With transition-state theory on r2SCAN+rVV10, we obtain for the reaction O-GaEt2* + H2O + H2O → O-GaEt(OH)* + C2H6 + H2O (co-reactant's ligand exchange; following O-H* + GaEt3 → O-GaEt2* + C2H6; the grafted Ga is bonded to one O and one OH of the surface) on α-cristobalite SiO2(101) with 4.9 single silanols per nm² (1.63 nm² cell) (remark: this method missed its lab check on barriers) a log k (base 10, s⁻¹) referenced to the adsorbed state, T = 100 °C of -0.1, a log k (base 10, s⁻¹) referenced to the adsorbed state, T = 200 °C of 2.5, a log k (base 10, s⁻¹) referenced to the adsorbed state, T = 300 °C of 4.2 and a log k (base 10, s⁻¹) referenced to the adsorbed state, T = 400 °C of 5.4.
Calculations on the reaction H* + H* → H2(g) (recombinative desorption) at the two atoms of the upper terrace's last dimer (Si-H and Si-H) on H-covered Si(001)-2×1 with rebonded SB steps (4.73 nm² cell) with transition-state theory on r2SCAN+rVV10 (remark: this method missed its lab check on barriers; a bare dimer is flat rather than buckled in some state) yield a log10 of the rate constant in s⁻¹ at 400 °C of -5.6, a log10 of the rate constant in s⁻¹ at 600 °C of -1.2, a log10 of the rate constant in s⁻¹ at 800 °C of 1.6 and a log10 of the rate constant in s⁻¹ at 1000 °C of 3.5.